Q: What does r2SCAN+rVV10 give for an O atom (in C12H10Co2O6; bonded to C, and to 2 Mo of the surface) of reacted dicobalt hexacarbonyl tert-butylacetylene (rearranged) on Mo(110)-(2×1) with 0.5 ML of O in threefold hollow sites (θ = 0.55 nm⁻²) (remark: other products may be lower)?
A: The bond length O-C is 1.32 Å, the shortest bond length O-Mo (to the surface) is 2.11 Å, the longest bond length O-Mo (to the surface) is 2.25 Å and the height above the adsorbate-free surface's top heavy atom is 0.6 Å.

Q: What does r2SCAN+rVV10 give for an O atom (in CHCuO2; bonded to C and Cu; one of 2 alike) of the adsorbed product of the step O-Cu(hfac)* + HCOOH → O-Cu(O2CH)* + Hhfac (earlier: Cu(hfac)2 binds at O-H and loses hfac as Hhfac) on hydroxylated α-cristobalite SiO$_2$(101) (single silanols, 4.9 OH/nm²) (θ = 0.61 nm⁻²) (remark: the product may have lower forms)?
A: The bond length O-C is 1.26 Å, the bond length O-Cu is 2.01 Å and the height above the adsorbate-free surface's top heavy atom is 1.4 Å.